Simulation summary

BaCuAs (barium copper arsenide) (P-6m2, #187) | r²SCAN and r²SCAN+rVV10 | static dielectric constant: 19